Computed values

ωB97M-V//r²SCAN+rVV10 predicts that the reaction Ru(dmbd)(CO)3 → Ru(dmbd)(CO)2* + CO (Ru(dmbd)(CO)3 = tricarbonyl(2,3-dimethylbutadiene)ruthenium) on methylated amorphous SiO$_2$ with 2.8 × 10¹⁴ Si-CH$_3$/cm² and 1.4 × 10¹⁴ OH/cm² (SiOCH model) (lateral cell area: 1.45 nm²) (remark: r2SCAN+rVV10 missed its lab check on barriers; one patch of a glass that a learned potential made; the slab may have a lower form) has a transition-state energy relative to the adsorbed state of 1.65 eV and a transition-state energy relative to the separated reactants of 0.92 eV.
r2SCAN meta-GGA predicts that an In atom (bonded to 7 O; to 6 O without the defect; 3.08 Å from the defect) at interstitial H (charge -1; as a hydroxyl; nearest metals In at 2.4 Å, Zn at 2.5 Å, Ga at 2.6 Å, Zn at 2.9 Å and In at 3.0 Å) in amorphous InGaZnO4 (remark: not checked against measurements; a learned potential made the glass; the structure isn't a minimum in HSE06; it may ionize in a larger cell; metals trap two of the electrons, and in HSE06 such forms are almost never as stable as charge +1; without the cell's charged background, about 0.2 eV higher per unit of positive charge; with the core hole its sign may differ) has an In 1s XPS binding energy shift (initial-state approximation) referenced to the mean of all In sites in the defect-free film of 0.17 eV and an In 1s binding energy shift without final-state effects, relative to the same atom in the absence of the defect of 0.50 eV.
r²SCAN ΔSCF predicts that V$_{O}$-H$_{i}$ in monoclinic hafnium oxide (charge +1, on the O site with 3 Hf at 2.04 to 2.14 Å, atom: Hf with 6 O at 2.03 to 2.18 Å and 1 H at 2.17 Å, 2.1 Å from the defect) (remark: such values missed their lab check, which had only other elements; the H fills the vacancy; the frozen core may make Hf's shifts 10 to 20% too large) has a Hf 4f binding energy shift with respect to the pristine bulk of 0.41 eV, an initial-state component of the hafnium 4f XPS chemical shift, referenced to the defect-free host of 0.47 eV and a core-hole screening component of the hafnium 4f XPS chemical shift vs. the defect-free crystal of -0.06 eV.
r²SCAN+rVV10 predicts that CdTiO$_3$ with the ilmenite structure (R-3, cell relaxed at zero pressure) (remark: not checked against measurements; the ilmenite-type cell's phonons weren't tested) has a length of the shortest cell axis of 5.236 Å, a middle value of the three lattice constants of 5.236 Å, a length of the longest cell axis of 14.794 Å, a V$_f$.u. of 58.54 Å^3 and a max. displacement from ideal site of 0.03 Å.
r2SCAN meta-GGA gives a Zn atom (bonded to 5 O; 2.90 Å from the defect) at an O vacancy holding one H (charge +1; as H on metal; the missing O was bonded to 3 In and 1 Zn; nearest metals In at 2.0 Å, In at 2.4 Å, In at 2.5 Å, Zn at 2.9 Å and In at 3.4 Å) in non-crystalline In–Ga–Zn oxide with [In]:[Ga]:[Zn] = 5:1:3 (remark: not checked against measurements; a learned potential made the glass; the structure isn't a minimum in HSE06; without the cell's charged background, about 0.2 eV higher per unit of positive charge; with the core hole its sign may differ) a Zn 1s XPS binding energy shift (initial-state approximation) referenced to the mean of all Zn sites in the defect-free film of -0.03 eV and a Zn 1s binding energy shift without final-state effects, relative to the same atom in the absence of the defect of 0.18 eV.
r²SCAN+rVV10//rev-vdW-DF2 gives TaF$_4$(ads) on Al$_3$Ta(110) with Al termination (remark: the same calculation in rev-vdW-DF2 missed its lab check) a chemisorption or physisorption energy (negative if bound) of -3.31 eV and a formation energy E$_f$ with respect to solid tantalum and gaseous HF and H$_2$ of -6.45 eV.
r²SCAN+rVV10 gives AlN with 16.7% cation-site In doping in the layered-hexagonal (h-BN-type) phase, layers held planar (ε$_{xx}$ = ε$_{yy}$ = -1% referred to the wurtzite phase's (0001) plane, one SQS realization, Al$_{40}$In$_8$N$_{48}$) (remark: not checked against measurements) a total energy relative to the wurtzite-structure film of 585.5 meV per formula unit.
r2SCAN meta-GGA predicts that a three-Ga-backed N dangling-bond trap near the SiO₂-on-GaN(11̄00) interface (0.8 Å into the GaN from interface 1, total charge 0, reaction: N• + H2 → N-H + H) (remark: one path at one site in one model; not checked against measurements) has an energy barrier from the initial state to the transition state of 0.07 eV.
HSE06 on r²SCAN geometries gives a Ga atom (bonded to 4 O at 1.80 to 1.88 Å) in non-crystalline In–Ga–Zn oxide with [In]:[Ga]:[Zn] = 1:4:1 (quenched sample no. 1, free of defects) (remark: such values missed their lab check; a learned potential made the glass) a ⁷¹Ga quadrupolar coupling constant C_Q of -18.3 MHz.
harmonic transition-state theory on rev-vdW-DF2 predicts that CH$_2$CHCC* decomposition to CHCHCC* + H* over Mo/N-terminated β-Mo$_2$N(001) (remark: this method missed its lab check on barriers) has a log10 of the site-normalized backward rate constant in s⁻¹ at unit coverages, 300 °C of 8.0.
optB88-vdW//PBE0-D3(BJ) predicts that the gas-phase reaction Si3H8 → SiH3SiSiH3 + H2 (remark: the same calculation in ωB97M-V missed its lab check on main-group barriers; the saddle lies below the separated products) has a ΔH‡_298 (single step) of 186.5 kJ mol⁻¹.
r²SCAN+rVV10//rev-vdW-DF2 predicts that the reaction Mo(PhEt)2(g) + 16 HCOOH(g) → Mo(s) + 32 CO(g) + 26 H2(g) (PhEt: ethylbenzene) (remark: this method missed its lab check, putting depositions too far uphill) has a reaction energy (electronic) of 43.72 eV, a ΔG at 200 °C with each gas at 1 bar of 9.58 eV, a ΔG at 300 °C with each gas at 1 bar of 3.88 eV and a ΔG at 400 °C with each gas at 1 bar of -1.85 eV.
ωB97X-D3(BJ) predicts that gaseous AlCl(NH2)2⁺ (doublet, cation of: diamidochloroaluminium) has an Al Hirshfeld charge of 0.73 e, a Cl Hirshfeld charge of -0.10 e, a lowest Hirshfeld charge on a single amido ligand of -0.04 e, a maximum Hirshfeld group charge q(NH2) of an individual amido ligand of 0.41 e, a Hirshfeld spin population on the Al atom of 0.03 and a Hirshfeld spin population on the Cl atom of 0.00.
r²SCAN+rVV10 predicts that a shorted capacitor of wurtzite Al0.67Sc0.33N (0001) on Ti-ended TiN(111) and under Al(111) (8 cation planes thick, ordered alloy with zigzag chains of the rarer cation, rock-salt TiN and fcc Al strained to fit the film, abrupt single-domain model, polarized away from the top interface, at the interface that the polarization points away from) (remark: not checked against measurements; the bottom electrode is strained by up to 5.6%; an electrode reconstructed) has a distance between the film's outermost cation plane and the first electrode plane of 2.59 Å, a first-layer buckling of the electrode of 0.85 Å, an electrode Bader charge (half nearest the interface) of 5.89 e/nm², an average Bader charge per N atom in the film's outermost N layer of -2.28 e and a Δz$_{max}$ of the film's N beyond its outermost cations of 0.58 Å.
RPBE//rev-vdW-DF2 predicts that the reaction Hf(CH3NCH2)(N(CH3)2)3* → Hf(N(CH3)2)3* + CH3NCH2* on Hf/N-terminated HfN(100) (remark: this method puts whole depositions too far uphill; the program warned about an electronic state) has a reaction energy for separately adsorbed reactants and products of 0.11 eV.
rev-vdW-DF2//r²SCAN+rVV10 gives the ligand transfer O* + Hhfac → O-H* + hfac*, which hands hfac to a top Cu atom (originally bonded to 3 O) on clean CuO(111) (lateral cell area of 1.39 nm²) (remark: not checked against measurements; its electronic state is in doubt; r2SCAN+rVV10 distorts this crystal's cell) an adsorption energy before reaction (negative if bound) of -0.62 eV and a reaction energy relative to the separated reactants of -1.42 eV.